Computed values

formula & symmetry & functional & remark & onset of direct absorption at 1 per μm [eV] & calculated onset above band gap [eV] & onset of direct absorption at 10 per μm [eV] & direct absorption at 589 nm [per μm] & efficiency of an ideal solar cell 0.5 μm thick by direct absorption [%] \\
\hline
CH₆MnN₁₀ & P2₁/c & r2SCAN+rVV10 shifted to the HSE06 gap & - & 4.15 & 0.10 & 4.29 & 0.00 & 0.0 \\
Cs2Th(AsO4)2 & I41/amd & r2SCAN shifted to the HSE06 gap & - & 5.96 & 0.59 & 6.96 & 0.00 & 0.0 \\
C8H24AsGaSi2 & P-1 & r2SCAN+rVV10 shifted to the HSE06 gap & - & 5.15 & 0.09 & 5.72 & 0.00 & 0.0 \\
barium aluminum niobate & R3̄m & r2SCAN shifted to the HSE06 gap & - & 4.70 & 0.48 & 5.13 & 0.00 & 0.0 \\
potassium cyanide & R3m & r2SCAN shifted to the HSE06 gap & - & 7.25 & 0.55 & 7.62 & 0.00 & 0.0 \\
Cs₆H₃IBr₂ & C2/m & r2SCAN+rVV10 shifted to the HSE06 gap & - & 4.19 & 0.17 & 4.56 & 0.00 & 0.0 \\
BiBSe₃O₉ & P2₁/c & r2SCAN shifted to the HSE06 gap & - & 4.97 & 0.25 & 5.27 & 0.00 & 0.0 \\
HfSnBr₆ & P3̄1c & r2SCAN+rVV10 shifted to the HSE06 gap & - & 3.48 & 0.04 & 3.48 & 0.00 & 1.4 \\
In₂(C₂O₄)(SeO₃)₂·4H₂O & P1̄ & r2SCAN+rVV10 shifted to the HSE06 gap & - & 5.33 & 0.24 & 6.17 & 0.00 & 0.0 \\
NiSnF4 & P-1 & r2SCAN+U shifted to the HSE06 gap & - & 4.48 & 0.19 & 4.78 & 0.00 & 0.0 \\
Na₂ZnTiO₄ & I4̄ & r2SCAN shifted to the HSE06 gap & - & 5.81 & 0.65 & 6.25 & 0.00 & 0.0 \\
thallium pyrovanadate & P3̄m1 & r2SCAN shifted to the HSE06 gap & - & 3.29 & 0.04 & 3.82 & 0.00 & 2.3 \\
C₆H₁₆Cu₂N₂O₁₂ & P1̄ & r2SCAN+rVV10 shifted to the HSE06 gap & - & 4.43 & 0.03 & 4.43 & 0.00 & 0.0 \\
Cs₆AuH₃F₂ & C2/m & r2SCAN+rVV10 shifted to the HSE06 gap & - & 2.87 & 0.01 & 3.60 & 0.00 & 6.0 \\
K₂DyBiS₄ & P2/m & r2SCAN+rVV10 shifted to the HSE06 gap & 4f levels left out & 3.14 & 0.29 & 3.72 & 0.00 & 3.2 \\
RaPuF₆ & R3̄m & r2SCAN shifted to the HSE06 gap & - & 3.98 & 0.01 & 7.48 & 0.00 & 0.0 \\
Ag₂(NO₃)Cl & Pnma & r2SCAN shifted to the HSE06 gap & - & 3.77 & 0.51 & 3.97 & 0.00 & 0.3 \\
NaFeAlH₆ & P312 & r2SCAN shifted to the HSE06 gap & - & 3.72 & 0.21 & 4.33 & 0.00 & 0.7 \\
C12H9BrO & Cc & r2SCAN+rVV10 shifted to the HSE06 gap & - & 4.47 & 0.11 & 4.61 & 0.00 & 0.0 \\
BaV2F8 & C2/m & r2SCAN+U shifted to the HSE06 gap & - & 3.68 & 0.08 & 6.44 & 0.00 & 0.6 \\
NaErP₂S₆ & P1̄ & r2SCAN shifted to the HSE06 gap & 4f levels left out & 3.77 & 0.21 & 4.22 & 0.00 & 0.4 \\
K3GdNb2O8 & P-3m1 & r2SCAN shifted to the HSE06 gap & - & 5.95 & 0.10 & 6.31 & 0.00 & 0.0 \\
RbLiThSe₃ & Cmcm & r2SCAN+rVV10 shifted to the HSE06 gap & - & 3.46 & 0.28 & 3.67 & 0.00 & 1.3 \\
KBaVO₄ & Pnma & r2SCAN shifted to the HSE06 gap & - & 5.65 & 0.01 & 5.73 & 0.00 & 0.0 \\
Ca₃HgBr₈ & R3̄m & r2SCAN+rVV10 shifted to the HSE06 gap & - & 3.27 & 0.44 & 4.14 & 0.00 & 2.7 \\
KAc(CN₂)₂ & I422 & r2SCAN shifted to the HSE06 gap & - & 4.71 & 0.19 & 5.10 & 0.00 & 0.0 \\
BaCu2Ge2O7 & Pnma & r2SCAN shifted to the HSE06 gap & - & 4.12 & 0.01 & 4.14 & 0.00 & 0.0 \\
Tl(H₂)(SH) & Pmc2₁ & r2SCAN+rVV10 shifted to the HSE06 gap & - & 3.20 & 0.44 & 3.59 & 0.00 & 2.4 \\
ZnMn₃(P₂O₇)₂ & P2₁/c & r2SCAN+U shifted to the HSE06 gap & - & 5.39 & 0.92 & 7.08 & 0.00 & 0.0 \\
C₁₂H₈O₄ & P1̄ & r2SCAN+rVV10 shifted to the HSE06 gap & - & 3.23 & 0.10 & 3.50 & 0.00 & 2.6 \\
K₃SiSe₃ & C2/m & r2SCAN+rVV10 shifted to the HSE06 gap & - & 3.77 & 0.11 & 4.13 & 0.00 & 0.3 \\
Mg(BH4)2 & P42nm & r2SCAN shifted to the HSE06 gap & - & 7.29 & 0.59 & 7.94 & 0.00 & 0.0 \\